| formula | space group | system | method | remark | result |
|---|---|---|---|---|---|
| Zr2IrCo | R-3m, No. 166 | +2.25% shear strain between [110] and [001] | HSE06 | - | average DOS within approximately ±0.4 eV of the Fermi level 0.338 states/eV per atom; largest on-site spin moment 1.853 μB |
| AgP2VS6 | P2/c, No. 13 | - | BEEF-vdW | - | average DOS within approximately ±0.4 eV of the Fermi level 0.261 states/eV per atom; spin polarization near E_F 67.84 %; largest on-site spin moment 1.807 μB |
| Ni6CoSi7 | P4/mmm, No. 123 | - | MGGAC | - | average DOS within approximately ±0.4 eV of the Fermi level 0.325 states/eV per atom |
| Ta4V2MnFe | P4/mmm, No. 123 | - | r2SCAN | - | average DOS within approximately ±0.4 eV of the Fermi level 0.777 states/eV per atom; spin polarization near E_F 4.78 %; largest on-site spin moment 1.308 μB |
| Be2Ag4SiGeTe8 | Amm2 | - | r2SCAN | - | average DOS within approximately ±0.4 eV of the Fermi level 0.179 states/eV per atom |
| HfV6P4 | P-6m2, No. 187 | - | PBEsol | - | average DOS within approximately ±0.4 eV of the Fermi level 0.849 states/eV per atom; Voigt–Reuss–Hill shear modulus 71.44 GPa; Young's modulus E in the Hill approximation 192.5 GPa; elastic stiffness coefficient c11 300.3 GPa; elastic stiffness coefficient c12 200.4 GPa; elastic stiffness coefficient c13 151.9 GPa |
| ordered HfSe1.8Te0.2 | P3m1, No. 156 | +1% biaxial strain in the (0001) plane | TM | - | average DOS within approximately ±0.4 eV of the Fermi level 0.175 states/eV per atom |
| Pd4In3 | R-3 | +0.75% uniaxial strain along [1-100] | r²SCAN+D3(BJ)-ATM | - | average DOS within approximately ±0.4 eV of the Fermi level 0.345 states/eV per atom |
| NbMnNi2 | I4/mmm, No. 139 | spins parallel | LDA | - | average DOS within approximately ±0.4 eV of the Fermi level 0.876 states/eV per atom; spin polarization near E_F -5.81 %; largest on-site spin moment 1.780 μB |
| WAlO4 | Pmmm, No. 47 | - | LDA | - | average DOS within approximately ±0.4 eV of the Fermi level 0.209 states/eV per atom |
| BaAg2CuF8 | I-4, No. 82 | at 5 GPa | vdW-DF-C09 | doubtful: the run may have ended in a false, metastable or unconverged electronic or spin state | average DOS within approximately ±0.4 eV of the Fermi level 0.369 states/eV per atom; largest on-site spin moment 0.000 μB |
| CePd2Al3In5 | Cm, No. 8 | +3% biaxial strain in the (100) plane, other dimensions held | r2SCAN | - | average DOS within approximately ±0.4 eV of the Fermi level 0.435 states/eV per atom; spin polarization near E_F 36.74 %; largest on-site spin moment 1.040 μB |
| Ti4Ru3Cu | C2/m, No. 12 | - | BEEF-vdW | - | average DOS within approximately ±0.4 eV of the Fermi level 0.623 states/eV per atom |
| Rh6FeIr | P-3m1, No. 164 | - | r2SCAN | - | average DOS within approximately ±0.4 eV of the Fermi level 1.114 states/eV per atom; spin polarization near E_F 12.84 %; largest on-site spin moment 3.440 μB |
| Mn4As3 | C2/m, No. 12 | - | HSE06 | not the ground state | average DOS within approximately ±0.4 eV of the Fermi level 0.404 states/eV per atom; spin polarization near E_F -17.20 %; largest on-site spin moment 3.720 μB |
| Y6As2Sb3Bi | C2/m | -1.5% biaxial strain in the (001) plane, other dimensions held | r2SCAN | - | average DOS within approximately ±0.4 eV of the Fermi level 0.118 states/eV per atom; strain energy 6.759 meV per atom; mean biaxial stress (tension positive) -2.569 GPa |
| Cu3Co4Ni5 | Pmm2, No. 25 | at 10 GPa | r2SCAN | - | average DOS within approximately ±0.4 eV of the Fermi level 0.910 states/eV per atom; spin polarization near E_F -68.23 %; largest on-site spin moment 1.969 μB |
| Co2AgS4 | Fd-3m | - | LDA | - | average DOS within approximately ±0.4 eV of the Fermi level 0.554 states/eV per atom |
| MnRh2Ge4 | P4/mmm, No. 123 | - | r2SCAN | - | average DOS within approximately ±0.4 eV of the Fermi level 0.444 states/eV per atom; Voigt–Reuss–Hill shear modulus 32.00 GPa; Young's modulus E in the Hill approximation 90.22 GPa; elastic stiffness coefficient c11 203.5 GPa; elastic stiffness coefficient c12 174.9 GPa; elastic stiffness coefficient c13 123.7 GPa |
| Hf6SnBi2 | P-62m, No. 189 | P-62m order with 42% unlike pairs | HSE06 | - | average DOS within approximately ±0.4 eV of the Fermi level 0.419 states/eV per atom |
| AgSb2F12 | P-1 | - | r²SCAN+D3(BJ) | doubtful: the average over energy may be far from the value at the Fermi level itself, and can even change the other way | average DOS within approximately ±0.4 eV of the Fermi level 0.209 states/eV per atom |
| AuNiCo6In4 | P3m1, No. 156 | on the lattice of AuAgCo6In4 | r2SCAN | - | average DOS within approximately ±0.4 eV of the Fermi level 0.676 states/eV per atom; spin polarization near E_F -54.85 %; largest on-site spin moment 2.204 μB |
| Mn2Co3Ga | P-3m1, No. 164 | - | LDA | - | average DOS within approximately ±0.4 eV of the Fermi level 0.762 states/eV per atom; spin polarization near E_F 65.96 %; largest on-site spin moment 2.542 μB |
| Re2Sn3Te10 | P-3m1, No. 164 | - | rev-vdW-DF2 | - | average DOS within approximately ±0.4 eV of the Fermi level 0.815 states/eV per atom |
| CrPd3As2 | Ibam | - | PBEsol | - | average DOS within approximately ±0.4 eV of the Fermi level 0.574 states/eV per atom; spin polarization near E_F -16.53 %; largest on-site spin moment 1.732 μB |
| Pd8SbP2 | C2/m, No. 12 | - | HSE06 | - | average DOS within approximately ±0.4 eV of the Fermi level 0.291 states/eV per atom |
| Sc2Ni9Ga | P4/mmm, No. 123 | -2.4% biaxial strain in the (001) plane | r2SCAN | - | average DOS within approximately ±0.4 eV of the Fermi level 0.619 states/eV per atom; spin polarization near E_F -52.83 %; largest on-site spin moment 0.398 μB |
| Ti5CrMn6 | Immm, No. 71 | at 2.5 GPa | vdW-DF-C09 | - | average DOS within approximately ±0.4 eV of the Fermi level 0.918 states/eV per atom |
| TaWMo2S8 | Cm, No. 8 | -3.6% biaxial strain in the (100) plane | rev-vdW-DF2 | - | average DOS within approximately ±0.4 eV of the Fermi level 0.323 states/eV per atom; strain energy 43.14 meV per atom; mean biaxial stress (tension positive) -11.02 GPa |
| Y2NiPdAs2 | Pmc21 | +1.6% uniaxial strain along [010] | PBEsol | - | average DOS within approximately ±0.4 eV of the Fermi level 0.361 states/eV per atom; strain energy 1.568 meV per atom; axial stress under uniaxial loading (tensile positive) 1.923 GPa |
| V2Sn2S3Se5 | P3m1, No. 156 | spins ferromagnetic | MGGAC | - | average DOS within approximately ±0.4 eV of the Fermi level 0.361 states/eV per atom; spin polarization near E_F 72.17 %; largest on-site spin moment 1.541 μB |
| TaW3Se8 | Pmm2, No. 25 | -0.8% biaxial strain in the (010) plane | rev-vdW-DF2 | doubtful: the average over energy may be far from the value at the Fermi level itself, and can even change the other way | average DOS within approximately ±0.4 eV of the Fermi level 0.317 states/eV per atom |